DFT results

| Formula | Space group | System | Functional | Remark | Result |
|---|---|---|---|---|---|
| trinickel boride | R-3c | on the lattice of Ni3C | HSE06 | - | electronic density of states near the Fermi level (within about 0.2 eV) 0.280 states/eV per atom |
| Sn2Ge4SiC | Fmm2 | +1.6% uniaxial strain along [001] | vdW-DF2 | - | electronic density of states near the Fermi level (within about 0.2 eV) 0.114 states/eV per atom; strain energy Es 1.232 meV/atom; stress along the uniaxial loading direction (positive for tension) 1.074 GPa |
| V7Cr | I4/mmm | - | AM05 | - | electronic density of states near the Fermi level (within about 0.2 eV) 1.551 states/eV per atom |
| BaNiCu | P-6m2 | - | HSEsol | - | electronic density of states near the Fermi level (within about 0.2 eV) 0.429 states/eV per atom; average Fermi velocity 5.631 10⁵ m/s |
| Ta2PdAuAl2 | C2/m | - | PBEsol | - | electronic density of states near the Fermi level (within about 0.2 eV) 0.579 states/eV per atom; polycrystalline shear modulus in the Voigt-Reuss-Hill approximation 106.1 GPa; E_VRH 269.6 GPa; Poisson's ratio (Voigt–Reuss–Hill average) 0.271; longitudinal wave velocity of the polycrystalline aggregate 5.150 km s⁻¹; vt (polycrystal) 2.888 km s⁻¹ |
| Hf2ZnN | P6_3/mmc | at 1.5 GPa | LDA | - | electronic density of states near the Fermi level (within about 0.2 eV) 0.409 states/eV per atom |
| BaSrMg | F-43m | - | MS-B86bl | - | electronic density of states near the Fermi level (within about 0.2 eV) 1.752 states/eV per atom; average Fermi velocity 2.447 10⁵ m/s |
| Sr2CuZn | Amm2 | - | SCAN | - | electronic density of states near the Fermi level (within about 0.2 eV) 0.613 states/eV per atom; average Fermi velocity 4.675 10⁵ m/s |
| Rh2CuSi | P4/mmm | - | vdW-DF3-opt1 | - | electronic density of states near the Fermi level (within about 0.2 eV) 0.409 states/eV per atom; average Fermi velocity 4.590 10⁵ m/s |
| Ta2WAl | Fm-3m | - | MS2 | - | electronic density of states near the Fermi level (within about 0.2 eV) 1.113 states/eV per atom; average Fermi velocity 2.724 10⁵ m/s |
| WV2B6 | P6/mmm | - | rMGGAC | doubtful: the run may have ended in a false, metastable or unconverged electronic or spin state | electronic density of states near the Fermi level (within about 0.2 eV) 0.479 states/eV per atom |
| Y3Ir2Zn | P4/mmm | on the lattice of Y3Ir2Au | PBEsol | doubtful | electronic density of states near the Fermi level (within about 0.2 eV) 0.521 states/eV per atom |
| CaScP | P4/nmm | - | r2SCAN | - | electronic density of states near the Fermi level (within about 0.2 eV) 0.677 states/eV per atom; direction-averaged Drude plasma frequency 1.695 eV; intraband plasma frequency ωp (E ∥ ab) 1.707 eV; c-axis Drude plasma frequency 1.670 eV; product of resistivity and electron mean free path, averaged over directions 37.04 10⁻¹⁶ Ω m²; ab-plane ρ × λ 33.65 10⁻¹⁶ Ω m² |
| PtNi3Al4 | Im-3m | - | r2SCAN | - | electronic density of states near the Fermi level (within about 0.2 eV) 0.386 states/eV per atom |
| Nb5In3 | Cmmm | - | optB88-vdW | - | electronic density of states near the Fermi level (within about 0.2 eV) 0.648 states/eV per atom |
| Y3CdAl3Ge2 | P-62m | - | r2SCAN | - | electronic density of states near the Fermi level (within about 0.2 eV) 0.337 states/eV per atom |